First-principles data

r²SCAN gives ScCo2IrB (P4/mmm) a mean Bader effective charge Q_B of Sc of 1.66 e, a mean Bader effective charge Q_B of Co of -0.08 e, a mean Bader effective charge Q_B of Ir of -1.15 e and a mean Bader effective charge Q_B of B of -0.34 e. r2SCAN+rVV10 gives Sr5Ag2N (Fmmm) a mean Bader effective charge Q_B of Sr of 1.00 e, a mean Bader effective charge Q_B of Ag of -1.49 e and a mean Bader effective charge Q_B of N of -2.04 e. r2SCAN+rVV10 predicts that Ba3P2O (Pbam) has a mean Bader effective charge Q_B of Ba of 1.34 e, a mean Bader effective charge Q_B of P of -1.28 e and a mean Bader effective charge Q_B of O of -1.45 e. r²SCAN predicts that Ni3GeAs (Pmmn) has a mean Bader effective charge Q_B of Ni of 0.01 e, a mean Bader effective charge Q_B of Ge of 0.15 e and a mean Bader effective charge Q_B of As of -0.18 e.